DFT results

Calculations on the reaction Si-H + NH3 → Si-NH2 + H2 of one molecule with one Si-H bond in a-SiCN:H with 39 at.% H (modeled as Si₃₆N₂₂C₂₈H₅₄) (at one 1.5 Å bond picked for a low transition state, with the attacked Si bonded to 2 H, 1 N and 1 C, and the leaving H to 1 Si, at the transition state) with r²SCAN+rVV10 (remark: the glass is a bond-switching model; the highest of 2 saddles) yield a Bader charge on the attacked Si atom of 2.83 e, a net atomic charge of the leaving H from Bader analysis of -0.61 e, a partial charge (Bader) on the molecule's N of -1.43 e and a Bader charge q(H) of the transferred atom of 0.48 e. Calculations on the reaction Si-C + H2O → Si-OH + H-C of one molecule with one Si-C bond in OSG (SiCOH) with a Si-CH₂-Si to Si-O-Si ratio of 1:3 (Si₃₂C₁₆O₄₈H₃₂ cell) (before the molecule arrives at one representative 1.86 Å Si–C bond, attacked Si coordinated by 3 O and 1 C, leaving C by 2 H and 2 Si at 106°, 109° and 117° to that bond) with r²SCAN+rVV10 (remark: the glass is a bond-switching model) yield a Bader charge on the attacked Si atom of 3.15 e and a net atomic charge of the leaving C from Bader analysis of -1.49 e. With r²SCAN+rVV10, we obtain for the reaction Si-N + HF → Si-F + H-N of one molecule with one Si-N bond in amorphous Si2N2O (at one 1.75 Å bond picked as typical, with the attacked Si bonded to 2 O and 2 N, and the leaving N to 3 Si at angles of 131° and 132° to the bond, before the molecule comes) (remark: a learned potential made the glass) a Bader charge on the attacked Si atom of 3.18 e and a net atomic charge of the leaving N from Bader analysis of -2.27 e. Calculations on the reaction Si-OH + HF → Si-F + H2O of one molecule with one Si-OH bond in OH-containing amorphous SiO₂ (OH/Si molar ratio 1/6, cell composition Si₃₆O₇₅H₆) (at one 1.62 Å bond picked for a low transition state, with the attacked Si bonded to 4 O, and the leaving O to 1 H and 1 Si at an angle of 122° to the bond, before the molecule comes) with r²SCAN+rVV10 (remark: the glass is a bond-switching model) yield a Bader charge on the attacked Si atom of 3.26 e and a net atomic charge of the leaving O from Bader analysis of -1.47 e. With r²SCAN+rVV10, we obtain for the reaction Si-O + HBr → Si-Br + H-O of one molecule with one Si-O bond in amorphous phosphosilicate with a 1:8 phosphorus-to-silicon atom ratio (represented by Si₃₂P₄O₇₄) (at one 1.63 Å bond picked for a low product, with the attacked Si bonded to 4 O, and the leaving O to 2 Si at an angle of 137° to the bond, in the product) (remark: the glass is a bond-switching model) a Bader charge on the attacked Si atom of 3.15 e, a net atomic charge of the leaving O from Bader analysis of -1.46 e, a partial charge (Bader) on the molecule's Br of -0.68 e and a Bader charge q(H) of the transferred atom of 0.66 e. With r²SCAN+rVV10, we obtain for the reaction Si-CH3 + H2 → Si-H + CH4 of one molecule with one Si-CH3 bond in amorphous organosilicate dielectric (SiCOH) containing one -CH3 group per silicon atom (simulated as Si₂₂C₂₂O₃₃H₆₆) (final state, single site selected for low ETS, initially d(Si–C) = 1.85 Å, attacked Si bonded to 2 O + 2 C, leaving C to 3 H + 1 Si at θ = 111°, 111°, 113° from this bond) (remark: the glass is a bond-switching model) a Bader charge on the attacked Si atom of 3.01 e and a Bader effective charge of the attacking H atom from the molecule of -0.67 e. With r²SCAN+rVV10, we obtain for the reaction Si-O + HCl → Si-Cl + H-O of one molecule with one Si-O bond in porous organosilica glass (SiCOH) with Me/Si = 2/3 (simulation cell: Si₂₇C₁₈O₄₅H₅₄) (at one 1.64 Å bond picked for a low transition state, with the attacked Si bonded to 3 O and 1 C, and the leaving O to 2 Si at an angle of 133° to the bond, before the molecule comes) (remark: the glass is a bond-switching model) a Bader charge on the attacked Si atom of 3.16 e and a net atomic charge of the leaving O from Bader analysis of -1.64 e. Calculations on the reaction Si-C + H2O → Si-OH + H-C of one molecule with one Si-C bond in amorphous SiOCN with 11 at.% H (Si₄₀O₄₀N₁₈C₁₀H₁₄ model) (at one 1.98 Å bond picked for a low transition state and for a low product, with the attacked Si bonded to 2 O, 1 N and 1 C, and the leaving C to 2 H and 2 Si at angles of 97°, 109° and 140° to the bond, before the molecule comes) with r²SCAN+rVV10 (remark: the glass is a bond-switching model) yield a Bader charge on the attacked Si atom of 3.04 e and a net atomic charge of the leaving C from Bader analysis of -1.33 e. With r²SCAN+rVV10, we obtain for the reaction Si-Si + HF → Si-F + H-Si of one molecule with one Si-Si bond in amorphous SiO_x (x = 1.5) in a supercell of composition Si₄₄O₆₆ (at one 2.33 Å bond picked as typical, with the attacked Si bonded to 1 O and 3 Si, and the leaving Si to 3 O and 1 Si at angles of 105°, 110° and 115° to the bond, with the molecule beside it, before it reacts) (remark: the glass is a bond-switching model) a Bader charge on the attacked Si atom of 1.19 e, a net atomic charge of the leaving Si from Bader analysis of 2.09 e, a partial charge (Bader) on the molecule's F of -0.81 e and a Bader charge q(H) of the transferred atom of 0.74 e. Calculations on the reaction Si-C + H2O → Si-OH + H-C of one molecule with one Si-C bond in a-SiC:H with 42 at.% H (modeled as Si₄₀C₄₄H₆₀) (at one 1.91 Å bond picked for a low product, with the attacked Si bonded to 1 H and 3 C, and the leaving C to 1 H and 3 Si at angles of 101°, 103° and 131° to the bond, in the product) with r²SCAN+rVV10 (remark: the glass is a bond-switching model) yield a Bader charge on the attacked Si atom of 2.87 e, a net atomic charge of the leaving C from Bader analysis of -1.44 e, a partial charge (Bader) on the molecule's O of -1.46 e and a Bader charge q(H) of the transferred atom of 0.02 e. With r²SCAN+rVV10, we obtain for the reaction Si-N + H2O → Si-OH + H-N of one molecule with one Si-N bond in amorphous Si₅₂N₅₆H₁₆ (a model of Si-rich SiN:H at 13 at.% H concentration) (at one 1.73 Å bond picked as typical, with the attacked Si bonded to 1 H, 2 N and 1 Si, and the leaving N to 3 Si at angles of 108° and 127° to the bond, at the transition state) (remark: the glass is a bond-switching model; the attacked bond doesn't fully break) a Bader charge on the attacked Si atom of 1.89 e, a net atomic charge of the leaving N from Bader analysis of -2.20 e, a partial charge (Bader) on the molecule's O of -1.42 e and a Bader charge q(H) of the transferred atom of 0.59 e. With r²SCAN+rVV10, we obtain for the reaction Si-O + NH3 → Si-NH2 + H-O of one molecule with one Si-O bond in amorphous SiO2 of ordinary density, built by bond switching (at one 1.61 Å bond picked as typical, with the attacked Si bonded to 4 O, and the leaving O to 2 Si at an angle of 146° to the bond, before the molecule comes) (remark: the glass is a bond-switching model) a Bader charge on the attacked Si atom of 3.27 e and a net atomic charge of the leaving O from Bader analysis of -1.63 e. Calculations on the reaction Si-CH3 + NH3 → Si-NH2 + CH4 of one molecule with one Si-CH3 bond in amorphous carbon-doped silicon oxide (SiCOH) with a methyl/Si molar ratio of one third (represented by Si₃₀C₁₀O₅₅H₃₀) (before the molecule arrives at one representative 1.83 Å Si–C bond, attacked Si coordinated by 3 O and 1 C, leaving C by 3 H and 1 Si at 110°, 111° and 111° to that bond) with r²SCAN+rVV10 (remark: the glass is a bond-switching model) yield a Bader charge on the attacked Si atom of 3.15 e and a net atomic charge of the leaving C from Bader analysis of -0.80 e. With r²SCAN+rVV10, we obtain for the reaction Si-O + HF → Si-F + H-O of one molecule with one Si-O bond in hydrogen-free silicon oxycarbide glass with 9 atomic percent carbon (simulated as Si₄₂C₁₀O₆₄) (at the transition state for one 1.7 Å bond selected for low TS energy, attacked Si coordinated to 3 O and 1 C, leaving O to 2 Si at 125° to that bond) (remark: the glass is a bond-switching model) a Bader charge on the attacked Si atom of 3.10 e, a net atomic charge of the leaving O from Bader analysis of -1.56 e, a partial charge (Bader) on the molecule's F of -0.80 e and a Bader charge q(H) of the transferred atom of 0.71 e. Calculations on the reaction Si-N + H2S → Si-SH + H-N of one molecule with one Si-N bond in amorphous silicon nitride with 20 at.% incorporated H (SiN:H, simulated as Si₄₄N₆₂H₂₆) (at one 1.79 Å bond picked for a low transition state, for a low product and as typical, with the attacked Si bonded to 1 H and 3 N, and the leaving N to 1 H and 2 Si at angles of 109° and 136° to the bond, in the product) with r²SCAN+rVV10 (remark: the glass is a bond-switching model) yield a Bader charge on the attacked Si atom of 2.91 e, a net atomic charge of the leaving N from Bader analysis of -1.60 e, a partial charge (Bader) on the molecule's S of -0.82 e and a Bader charge q(H) of the transferred atom of 0.44 e. With r²SCAN+rVV10, we obtain for the reaction Si-O + NH3 → Si-NH2 + H-O of one molecule with one Si-O bond in borophosphosilicate glass (Si₂₈B₆P₄O₇₅, B:P:Si = 3:2:14) (at one typical 1.61 Å bond of the attacked SiO4 unit, leaving O shared by 2 Si with a bond angle of 150°, transition-state values) (remark: the glass is a bond-switching model) a Bader charge on the attacked Si atom of 3.23 e, a net atomic charge of the leaving O from Bader analysis of -1.49 e, a partial charge (Bader) on the molecule's N of -1.55 e and a Bader charge q(H) of the transferred atom of 0.57 e. With r²SCAN+rVV10, we obtain for the reaction Si-F + HCl → Si-Cl + HF of one molecule with one Si-F bond in fluorinated silicate glass (SiOF) containing 7 at.% F (Si₃₆F₈O₆₈ cell) (at one 1.58 Å bond picked for a low transition state, with the attacked Si bonded to F at 1.58, O at 1.61, O at 1.61 and O at 1.61 Å, and the leaving F to 1 Si, at the transition state) (remark: the glass is a bond-switching model) a Bader charge on the attacked Si atom of 3.21 e, a net atomic charge of the leaving F from Bader analysis of -0.78 e, a partial charge (Bader) on the molecule's Cl of -0.62 e and a Bader charge q(H) of the transferred atom of 0.62 e. Calculations on the reaction Si-O + H2O → Si-OH + H-O of one molecule with one Si-O bond in amorphous Hf2Si2O5N2 (at one 1.64 Å bond picked for a low transition state, with the attacked Si bonded to 3 O and 1 N, and the leaving O to 1 Si and 2 Hf at angles of 90° and 138° to the bond, with the molecule beside it, before it reacts) with r²SCAN+rVV10 (remark: a learned potential made the glass; other bonds change too) yield a Bader charge on the attacked Si atom of 3.18 e, a net atomic charge of the leaving O from Bader analysis of -1.53 e, a partial charge (Bader) on the molecule's O of -1.38 e and a Bader charge q(H) of the transferred atom of 0.65 e.